[r2SCAN+U] Cs2FeO4 [Pnma]: C44 = 12.5 GPa, C55 = 13.1 GPa, C66 = 12.7 GPa
[r2SCAN meta-GGA] Hf3Si (hafnium silicide) [Pm-3m, cubic]: C11 = 172 GPa, C12 = 104 GPa, C44 = 94.5 GPa
[r2SCAN meta-GGA] M'-TaLuO4: C44 = 50.6 GPa, C55 = 80.1 GPa, C66 = 73.9 GPa, C15 = 10.2 GPa, C25 = -24.0 GPa, C35 = 12.8 GPa
[r2SCAN meta-GGA] MoAl2 [Cmcm]: C44 = 129 GPa, C55 = 186 GPa, C66 = 111 GPa
[r2SCAN meta-GGA] BaCu2CoSe4 (barium copper cobalt selenide) [Ama2, orthorhombic]: C11 = 79.4 GPa, C12 = 34.9 GPa, C13 = 37.3 GPa, C22 = 66.5 GPa, C23 = 31.7 GPa, C33 = 70.0 GPa
[r2SCAN+rVV10] RbCu2I3 (rubidium copper iodide) [Cmcm, orthorhombic]: C11 = 28.0 GPa, C12 = 11.3 GPa, C13 = 20.0 GPa, C22 = 18.0 GPa, C23 = 15.0 GPa, C33 = 34.8 GPa
[r2SCAN meta-GGA] intermetallic LaRuGa3 [Pm-3m, cubic]: C11 = 162 GPa, C12 = 78.9 GPa, C44 = 68.7 GPa
[r2SCAN meta-GGA] YAgAu2Ga2 [P-3m1]: C11 = 178 GPa, C12 = 93.1 GPa, C13 = 80.8 GPa, C33 = 92.8 GPa, C44 = 30.9 GPa, C14 = 7.0 GPa
[r2SCAN+rVV10] C14H14CdN2O5S2 [C2/c]: C46 = -0.2 GPa
[r2SCAN meta-GGA] intermetallic Ca8CuIn2 [C2/m, monoclinic]: C44 = 22.6 GPa, C55 = 10.9 GPa, C66 = 21.0 GPa, C15 = -3.1 GPa, C25 = 1.9 GPa, C35 = -2.1 GPa
[r2SCAN meta-GGA] TiInSbO6 [P-31c, trigonal]: C11 = 330 GPa, C12 = 152 GPa, C13 = 116 GPa, C33 = 212 GPa, C44 = 78.2 GPa, C15 = 4.9 GPa
[r2SCAN+rVV10] Y6RuI10 (yttrium ruthenium iodide) [P-1, triclinic]: C24 = -1.0 GPa, C25 = -1.0 GPa, C26 = -3.7 GPa, C34 = -5.7 GPa, C35 = -4.1 GPa, C36 = 0.6 GPa